Calculations on the band of the W-C stretch of C bonded to O and W (mixed with the skeletal bend at C bonded to O and Ru; 2 modes per cell) at the reacting site after the step W(CO)5* → W(CO)4* + CO* (earlier: W(CO)6 dissociates at its bond to CO) on bare ruthenium (0001) substrate (computational cell 1.0 nm² in area) with r²SCAN+rVV10 (remark: such values missed their lab check in r2SCAN+rVV10; the product may have lower forms) yield a harmonic wavenumber (intensity-weighted mean) of 427 cm-1.
Calculations on the band of the bend of CH bonded to two C and Ru (mixed with the C-C stretch of CH bonded to two C and Ru; the 3rd highest in wavenumber of 4 such; 3 modes per cell) at the reacting site after the step O-H* + Ru(EtCp)(dmpd) → O-Ru(EtCp)* + Hdmpd (dmpd = 2,4-dimethylpentadienyl) on hydroxylated (-111)-oriented monoclinic HfO2 surface with 2.3 × 10¹⁴ terminal and 2.3 × 10¹⁴ bridging OH per cm² (computational cell 1.3 nm² in area) with rev-vdW-DF2 (remark: such values missed their lab check in r2SCAN+rVV10; the product may have lower forms) yield a harmonic wavenumber (intensity-weighted mean) of 1006 cm-1.
Calculations on the P–vacancy complex (P_N–V_N) in GaN (gallium nitride) (charge +1, C1 symmetry, local vibrational mode: the 2nd highest of 3, in a phonon gap) with HSE06 at r²SCAN's lattice (remark: its lab check passed, but had no case like this) yield a harmonic wavenumber of 476 cm-1.
With r²SCAN+rVV10, we obtain for the band of the rock of CH3 bonded to N (the 3rd highest in wavenumber of 4 such; one mode per cell) at the reacting site before the step NMe2* → NMe* + CH3* (earlier: NMe2 is adsorbed alone) on bare molybdenum (110) substrate (computational cell 1.1 nm² in area) (remark: such values missed their lab check in r2SCAN+rVV10) a harmonic wavenumber of 1072 cm-1 and a harmonic wavenumber with D in place of H of 826 cm-1.